First-principles data

## Sc3Al [P63/mmc]
r2SCAN results
bulk modulus B_0: 69 GPa